Simulation summary

amorphous InGaZnO4 (a-InGaZnO4), O atom (bonded to 1 In, 1 Ga and 2 Zn at 1.91 to 2.26 Å), pristine, quenched model 2 by r²SCAN (remark: such values missed their lab check; a learned potential made the glass) => quadrupole coupling C_Q of ¹⁷O -2.41 MHz, field-gradient asymmetry η 0.51